Calculated properties

With DFT-PBEsol, we obtain for Cl-site S (1-fold site) in Cl$_{8}$Hg$_{2}$PdRb$_{2}$ [C2/m, No. 12] (1 of 16 replaced) a theoretical largest eigenvalue gap in the neighborhood of the Fermi level of 0.539 eV and a theoretical highest occupied to lowest unoccupied eigenvalue gap of 0.539 eV.
With hybrid DFT (HSE06), we obtain for Co$_{4}$Ni$_{2}$PdPt [Pm, No. 6] (remark: doubtful) an alloy formation enthalpy from the P3m1 parent compounds NiCo$_{2}$Pd and NiCo$_{2}$Pt of -51.85 meV/atom.
Calculations on Pd$_{2}$Y$_{3}$(100) surface [P4/mbm, No. 127] (film thickness 3.8 Å) with DFT-PBEsol yield a surface energy of 1.33 J/m².
Experiment gives undoped BeO (P63mc) a band gap of 10.6 eV. With r2SCAN-L, we obtain for O-site P in wurtzite BeO (with 2.78% phosphorus) a theoretical largest eigenvalue gap in the neighborhood of the Fermi level of 4.877 eV and a theoretical highest occupied to lowest unoccupied eigenvalue gap of 0.000 eV.
With HSE12, we obtain for a neutral In vacancy defect (next to 3 As and 1 Sb) in Al$_{3}$As$_{4}$In$_{4}$Sb$_{3}$ [Cm, No. 8] (42-atom supercell) (remark: doubtful: the moment doesn't fit the electron count, so bands are partly filled on this k-mesh) a theoretical highest occupied to lowest unoccupied eigenvalue gap of 0.000 eV, a net spin magnetic moment per cell of 0.500 Bohr magnetons and a largest on-site spin moment of 0.093 Bohr magnetons.
Calculations on CuIrZr [Cmcm, No. 63] with DFT (LDA) yield a theoretical bandgap energy of 0.00 eV.
With hybrid DFT (HSE06), we obtain for the (110) surface of SrAuBi [F-43m] (7.5 Å film) an electron affinity χ of 3.32 eV.
With r2SCAN+rVV10, we obtain for Pd substituting for Ti in TiS3 [P21/m] (1 in 8) a substitutional energy of 4.83 eV.
With DFT (r2SCAN), we obtain for CaGa$_{2}$Pt$_{2}$(100) surface [I4/mmm, No. 139] (film thickness 6.1 Å) (remark: doubtful) a DOS near E$_{F}$ (about ±0.2 eV) of 0.347 states/eV per atom.
Calculations on GaRhRuZr(110) surface [F-43m, No. 216] (film thickness 4.4 Å) with PET-OMat-S (machine-learned potential) yield a surface energy of 1.70 J/m².
When bulk Sn (α, Fd-3m) is measured, the band gap is 0.0 eV (300 K). Calculations on α-Sn(311) surface [Fd-3m, No. 227] (hydrogen-terminated film, 7.9 Å thick) with hybrid DFT (HSE06) yield a theoretical bandgap energy of 1.59 eV.
With PET-MAD-S 1.6 (machine-learned potential), we obtain for Pd4BiP [Cm] a mean atomic volume of 17.2 Å³/atom.
When CCuNS (R3m) is measured, the optical gap is 3.6 eV (β, p-type, absorption edge at 345 nm, diffuse reflectance). With evGW@r2SCAN, we obtain for beta-CCuNS [R3m, No. 160] a theoretical bandgap energy of 3.69 eV.
With DFT-PBEsol, we obtain for a neutral Ra vacancy defect in F$_{6}$MgRa$_{2}$ [I4/mmm, No. 139] (45-atom supercell) a theoretical largest eigenvalue gap in the neighborhood of the Fermi level of 6.662 eV and a theoretical highest occupied to lowest unoccupied eigenvalue gap of 0.000 eV.
With EAM (force field), we obtain for Pd$_{2}$Pt$_{7}$ [P-31m, No. 162] a K$_{0}$ of 281 GPa.
With HSE03, we obtain for Ag$_{4}$AlAu(010) surface [Cmmm, No. 65] (film thickness 12.5 Å) a DOS near E$_{F}$ (about ±0.2 eV) of 0.270 states/eV per atom.
With r2SCAN+D3(BJ), we obtain for a sheet of BiSb3Se4Te2 [Cm] (2 layers) (remark: doubtful) an ionization potential of 5.48 eV.
With DFT-PBEsol, we obtain for a (100) slab of AsO$_{5}$Ta (~10 Å thick, indexed on the ordered crystal's axes, outermost O replaced by Se) an ionization potential of 5.47 eV.
Calculations on the (100) surface of FeIr2 [C2/m] (4.7 Å film) with DFT (r2SCAN) (remark: not the ground state) yield a net magnetization of 1.22 Bohr magnetons per atom.
With DFT (r2SCAN), we obtain for FeMn$_{2}$O$_{6}$Ta [R3, No. 146] a largest on-site spin moment of 4.282 Bohr magnetons.
With vdW-DF-cx, we obtain for NbNiSi(001) surface [Pnma, No. 62] (film thickness 10.5 Å) (remark: doubtful: it includes the strain energy of another functional's geometry) a surface energy of 3.18 J/m².
In experiments on MgSeO3 (amorphous), the formation enthalpy is -892.22 kJ/mol, or -1.8494 eV/atom (298 K). Calculations on MgSeO3 [Pnma] with MACE-MPA-0 (machine-learned potential) yield a formation energy from the elements of -1.77 eV per atom.
Calculations on neutral antisite Cl on the Cu sublattice in bandylite (BClCuH$_{4}$O$_{4}$) (44-atom supercell) with PBEsol+U yield a largest on-site spin moment of 0.736 Bohr magnetons.
With MACE-MPA-0 (machine-learned potential), we obtain for Hf$_{3}$MnZr$_{2}$(100) surface [Cmmm, No. 65] (film thickness 9.7 Å) a surface energy of 1.36 J/m².